Calculated properties

Within r²SCAN, wulfenite (MoPbO4) [I41/a, No. 88] is found to have an ε(0) of 28.4. Experimentally, it has a static permittivity of 40.6 (along c, 297.5 K).